PBEsol+SOC run on Ge6 Sn1 (space group P1̄, no. 2), substitutional Al impurity at the Sn site, 1 out of 4 (remark: doubtful: it includes the strain energy of another functional's geometry) finished: substitution energy = 0.12 eV
vdW-DF-cx run on Ga2 Ir2 La1 Sr1(112̄0) surface (space group P3̄m1, no. 164), 4.3 Å thick film (remark: doubtful: it includes the strain energy of another functional's geometry) finished: surface formation energy = 1.22 J m⁻²
MS-PBEl run on Hf1 In1 Pd6 (space group P4/mmm, no. 123) finished: near-Fermi-level density of states (DOS, window half-width ≈ 0.4 eV) = 0.478 states/eV per atom
PET-OMat-S (machine-learned potential) run on Mg2SiO4 (space group Fd-3m), Be substituting for Si, 1 in 4 finished: substitution energy = 6.06 eV
optB88-vdW run on In5Al2N3As4 (space group R3m), Zn substituting for In (site 5 of 5), 1 in 15 finished: near-Fermi-level density of states (DOS, window half-width ≈ 0.4 eV) = 0.097 states/eV per atom
r2SCAN run on CoPt7 (space group Fm-3m), Ir substituting for Co, 1 in 4 (remark: doubtful) finished: near-Fermi-level density of states (DOS, window half-width ≈ 0.4 eV) = 1.097 states/eV per atom, electron spin polarization in an energy window around EF = -13.68 %, total magnetic moment per cell = 17.13 μ_B
HSE06 run on Al2 As1 Ga4 Sb5 (space group P1, no. 1), substitutional In impurity at the Ga site (site 2 of 4), 1 out of 12 finished: theoretical largest Eg near the Fermi energy = 0.688 eV, theoretical occupied-unoccupied gap = 0.688 eV
PBEsol run on Pd1 Pt1 Si4 V6 (space group Pm, no. 6) finished: near-Fermi-level density of states (DOS, window half-width ≈ 0.4 eV) = 0.747 states/eV per atom
PBEsol run on C4 Nb1 Ta2 Ti1(110) surface (space group P4/mmm, no. 123), 6.6 Å thick film (remark: doubtful) finished: near-Fermi-level density of states (DOS, window half-width ≈ 0.2 eV) = 0.264 states/eV per atom
HSE06 run on Ir1 La1 O1 Sb1(100) surface (space group P4/nmm, no. 129), 12.6 Å thick film finished: near-Fermi-level density of states (DOS, window half-width ≈ 0.2 eV) = 0.157 states/eV per atom
PBEsol run on N1 Sc2 Y1(112̄0) surface (space group R3̄m, no. 166), 8.1 Å thick film finished: near-Fermi-level density of states (DOS, window half-width ≈ 0.2 eV) = 1.042 states/eV per atom
vdW-DF-cx run on ZrSe₂ (zirconium(IV) selenide) (space group R3̄m, no. 166), two-dimensional structure, layer number N = 1 finished: hole conductivity effective mass (directional harmonic mean) = 0.173 m₀
OFR2 run on TaTi2SnSe8 (space group P3m1), Bi substituting for Ti (site 2 of 2), 16.7% Bi finished: near-Fermi-level density of states (DOS, window half-width ≈ 0.4 eV) = 0.341 states/eV per atom
PBEsol run on Ta₂Si (ditantalum silicide) (space group Pnma, no. 62), substitutional Ti impurity at the Ta site (10-fold site), 1 out of 16 finished: substitution energy = -0.46 eV
HSE12 run on Co1 Ni1 Zr2(100) surface (space group P2₁/m, no. 11), 9.8 Å thick film finished: work function = 3.87 eV
LAK run on P2 Sb1 Ti5 (space group I4/mcm, no. 140) finished: near-Fermi-level density of states (DOS, window half-width ≈ 0.4 eV) = 0.586 states/eV per atom
HISS run on Fe1 Li1 O4 Si1 (space group Pc, no. 7), neutral O vacancy (site 2 of 4), 28 atoms per supercell finished: theoretical occupied-unoccupied gap = 2.680 eV, total magnetic moment per cell = 20 μ_B, largest on-site spin moment = 4.085 μ_B
r2SCAN run on Mg2 Rh3 Si1(010) surface (space group Cmmm, no. 65), 12.7 Å thick film finished: near-Fermi-level density of states (DOS, window half-width ≈ 0.2 eV) = 0.330 states/eV per atom
HSE06 run on B2 P1 Ta5 (space group Fmmm, no. 69), neutral Ta vacancy (9-fold site), 32 atoms per supercell finished: near-Fermi-level density of states (DOS, window half-width ≈ 0.4 eV) = 0.243 states/eV per atom
r2SCAN run on Hf1 Pd3 (space group Pm3̄m, no. 221), substitutional Ti impurity at the Hf site, 1 out of 8 (remark: doubtful: the average over energy may be far from the value at the Fermi level itself, and can even change the other way) finished: near-Fermi-level density of states (DOS, window half-width ≈ 0.4 eV) = 0.238 states/eV per atom
PBEsol run on F3 Li2 Rb1(100) surface (space group I4/mmm, no. 139), 7.7 Å thick film finished: electron affinity (EA) = 0.96 eV
r2SCAN run on Pb3 Zr5 (space group P6₃/mcm, no. 193), substitutional Mg impurity at the Pb site, 1 out of 12 finished: a-axis lattice constant = 8.624 Å, c lattice constant = 5.862 Å, ⟨d⟩ from the doped site to its 11 NNs = 3.102 Å, ΔV_atom/V_atom = -0.336 %
MS-PBEl run on Ag1 La2 Pt3 Sn4 (space group P4̄m2, no. 115), substitutional Ge impurity at the Sn site (site 2 of 3), 1 out of 16 finished: near-Fermi-level density of states (DOS, window half-width ≈ 0.4 eV) = 0.443 states/eV per atom
HSE06 run on Be₃N₂ (triberyllium dinitride) (space group P6₃/mmc, no. 194), (101̄0) face, 7.4 Å thick film finished: electron affinity (EA) = 1.83 eV